Calculated properties

Compound & Space group & System & Method & Remark & Result \\
\hline
sphalerite-type AlN with B occupying 16.7% of the cation sublattice & - & fully relaxed Al40B8N48 supercell, one special quasi-random structure & LDA & not checked against measurements & energy relative to the wurtzite phase 20.8 meV per formula unit \\
gas-phase dissociation Al(C5Me5)Me2 → AlMe2 + C5Me5 & - & - & r2SCAN-D4//ωB97X-D3(BJ) & not checked against measurements & bond dissociation energy at 0 K 3.02 eV \\
clean Ge(100)-p(2×2) surface with asymmetric dimers & - & surface Ge atom (bonded to 3 Ge, and to O of the adsorbate; 0.6 Å below the adsorbate-free surface's top heavy atom) beside intact adsorbed iPrOH, adsorbed at an areal density of 0.78/nm² & HSE06 ΔSCF on r2SCAN+rVV10 geometries & a 3p hole stands in for the 3d one & core-level Ge 3d5/2 binding energy (from the vacuum level of the adsorbate-free surface, calibrated to one measured line) 34.35 eV; core-level Ge 3d5/2 binding-energy shift (relative to the substrate's own line) 0.53 eV \\
amorphous form of InGaZnO4 & - & In atom (bonded to 6 O; 3.56 Å from the defect) at interstitial H (charge -1; as a hydroxyl; nearest metals Ga at 2.4 Å, Zn at 2.7 Å, In at 2.7 Å, Ga at 2.9 Å and Ga at 3.0 Å) & r2SCAN & not checked against measurements; a learned potential made the glass; metals trap two of the electrons, and in HSE06 such forms are almost never as stable as charge +1; includes a lasting rearrangement of the glass; without the cell's charged background, about 0.2 eV higher per unit of positive charge; with the core hole its sign may differ & initial-state In 1s binding-energy shift (relative to its element's mean in the defect-free film) -0.15 eV; initial-state In 1s binding-energy shift (relative to the same atom without the defect) 0.07 eV \\
product complex of the gas-phase ligand exchange AlCl3 + Al(N(CH3)2)3 → Al(N(CH3)2)Cl2 + Al(N(CH3)2)2Cl & - & 2S+1 = 1 & ωB97X-D3(BJ) & - & Al-Cl distance (bond that the reaction forms) 2.13 Å; Al-Cl Mayer bond order (bond that the reaction forms) 1.17 \\
the gas-phase dissociative electron attachment e⁻ + CrBr → Cr⁻ + Br & - & - & CCSD(T)//ωB97X-D3(BJ) & not checked against measurements; includes a large, rough spin-orbit shift & thermochemical threshold energy at 0 K 2.68 eV \\
monoclinic HfO2 & No. 14 & iron interstitial (Fe_i), charge -1, spin 1/2, about C1 symmetry, nucleus: Hf with 7 O at 2.05 to 2.30 Å and 1 Fe at 2.62 Å, 2.62 Å from the atom with the most spin & r2SCAN on HSE06 geometries & hardly checked against measurements for such a metal; the orbital term is left out, and may be large; the isotropic part lacks core polarization & isotropic ¹⁷⁷Hf hyperfine coupling a -14.6 MHz; axial ¹⁷⁷Hf hyperfine coupling b (A∥ = a + 2b) -1.99 MHz \\
B1 MgO & - & substitutional boron on the magnesium site (B_Mg), q = +1, B displaced from the lattice site after relaxation & r2SCAN & - & displacement of B from the lattice site 0.90 Å \\
amorphous Si2N2O with 1.7 NH2, 3.4 OH and 3.4 NH per nm² & - & reaction O-H* + Ge2H6 → O-GeH3* + GeH4, 1.18 nm² cell & optB88-vdW//r2SCAN+rVV10 & not checked against measurements; its edge-sharing tetrahedra may be unusually reactive; one patch of a glass that a learned potential made; the slab has a lower form & reaction energy (from the separated reactants to the adsorbed products) -0.40 eV; reaction energy (from the separated reactants to the separated products) -0.07 eV; desorption energy of the gaseous product 0.33 eV \\
amorphous form of In2O3 & - & O atom (bonded to 4 In at 2.08 to 2.37 Å), quenched structure 2, no defects & r2SCAN & such values missed their lab check; a learned potential made the glass & quadrupole coupling C_Q of ¹⁷O -2.77 MHz; field-gradient asymmetry η 0.53 \\
AlN(10-10) (initially clean) + 9.7 HF(ads) per nm² & - & removal of one surface atom as AlF3(g), lateral cell area of 0.93 nm² & HSE06//r2SCAN+rVV10 & not checked against measurements; a rebuilt layer, which a real surface needn't reach; an upper bound & removal energy (at the easiest site found, with any ligands taken from the surface) 2.23 eV \\
amorphous Al2O3 surface with an OH density of 7.2 nm⁻² & - & reaction O-H* + GaMe3 → O-GaMe2* + CH4 (GaMe3 = trimethylgallium) at a full inhibitor layer of (dimethylamino)trimethylsilane (bound by SiMe3(NMe2) + H* → SiC3H9* + C2H7N; 2.7 per nm²), less one molecule per cell,, A = 1.11 nm², P = 10 Pa & transition-state theory on r2SCAN+rVV10 & not checked against measurements; one patch of a glass that a learned potential made; the slab has a lower form; with estimated vibrations & log10 of the rate constant of desorption of the gaseous product in s⁻¹ (250 °C) 11.1; log10 of the reaction probability per collision (250 °C) 0.0 \\